DFT results

We ran HSE06 hybrid DFT on Si substituting for Hf paired with Si substituting for Hf (SiHf–SiHf) in HfZrO4 (space group No. 7) (polar orthorhombic phase, Hf and Zr in alternate (001) planes, charge -1, spin 1/2, about C1 symmetry, nucleus: Zr with 8 O at 2.15 to 2.62 Å, with the most spin) (remark: hardly checked against measurements for such a metal; this charge is never the stable one; much of the isotropic part may be the PAW potential's error; the isotropic part is numerically unsure by about 3 MHz; the orbital term is left out, and may be large; the isotropic part lacks core polarization) and found that its ⁹¹Zr Fermi contact term A_iso is 119 MHz.
When Cl substituting for O paired with Sc substituting for Zr (ClO–ScZr) in monoclinic ZrO2 (space group No. 14) (charge +1, spin 1/2, on the O site with 3 Zr at a mean 2.09 Å, about C1 symmetry, nucleus: Zr with 6 O at 2.03 to 2.28 Å and 1 Cl at 2.54 Å, 4.92 Å from the atom with the most spin) is calculated with r²SCAN on HSE06 geometries (remark: this charge is never the stable one; the isotropic part is numerically unsure by about 3 MHz; the isotropic part lacks core polarization; in a test radical the isotropic part was over 25% off the all-electron value), the ⁹¹Zr Fermi contact term A_iso is -9.54 MHz.